DFT results

Task: estimate the r²SCAN+rVV10 result for H2O adsorbed on the β-Si3N4(0001) surface bearing 6.0 F and 6.0 NH groups per nm² (associative (non-dissociative) adsorption at 0.67 nm⁻²).
Answer: deformation energy of the surface 0.05 eV, deformation energy of the adsorbate 0.01 eV, interaction energy of the deformed adsorbate and surface -0.50 eV, nonlocal dispersion term of the adsorption energy -0.11 eV, zero-point energy change on adsorption 0.07 eV and highest harmonic wavenumber of the adsorbate 3885 cm-1

Task: estimate the HSE06-D3(BJ)//r²SCAN+rVV10 result for the etch step (*O)SiF3 + CH3F(g) → *OCH3 + SiF4(g) (CH3F breaking the last Si-O back bond; once the site has reacted with 2 HF) on amorphous SiO2 with a surface OH concentration of 4.1 × 10¹⁴ cm⁻² (Si center with bond distances of 1.56, 1.57 and 1.57 Å to F and 1.60 Å to O before reaction, 1.60 Å bond cleaved, 1.45 nm² simulation cell) (remark: not checked against measurements; a better way to the gas may need less; one patch of a glass that a learned potential made; one site of one small amorphous model; the surface is metastable, as it has a lower form).
Answer: desorption energy of the gaseous product 0.30 eV

Task: estimate the r²SCAN result for an O vacancy in amorphous InGaZnO4 (cooled at 270 K/ps) (mean over O sites bonded to 2 Ga + 1 Zn) (remark: a learned potential made the glass; not checked against measurements).
Answer: energy relative to the average O site (charge +2) 0.23 eV

Q: What does r²SCAN+rVV10 give for the reaction Si-O + HF → Si-F + H-O of one molecule with one Si-O bond in porous OSG (SiCOH) with CH3/Si = 2/3 (Si27C18O45H54 cell) (at one 1.63 Å bond picked for a low product, with the attacked Si bonded to 3 O and 1 C, and the leaving O to 2 Si at an angle of 138° to the bond, at the transition state) (remark: the glass is a bond-switching model; the highest of 2 saddles)?
A: The imaginary wavenumber with the rest of the glass held still is 378 cm-1, the distance from the attacked Si to the leaving O is 1.79 Å, the distance from the attacked Si to the molecule's F is 1.94 Å, the distance from the molecule's F to the transferred H is 1.32 Å and the distance from the leaving O to the transferred H is 1.08 Å.